First-principles data

formula	case	method	remark	initial-state O 1s core-level binding energy shift relative to the O average in the defect-free film [eV]	initial-state O 1s core-level binding energy shift relative to the same atom in the defect-free structure [eV]
amorphous In-Ga-Zn oxide (In:Ga:Zn = 1:3:6)	O atom (bonded to 1 Ga and 2 Zn; to 1 Ga and 3 Zn without the defect; 1.94 Å from the defect) at interstitial H (charge +1; as a hydroxyl; nearest metals Ga at 2.4 Å, Zn at 2.6 Å, Zn at 2.6 Å, Ga at 2.8 Å and Zn at 3.1 Å)	r²SCAN	not checked against measurements; a learned potential made the glass; without the cell's charged background, about 0.2 eV higher per unit of positive charge; with the core hole its sign may differ	0.39	0.04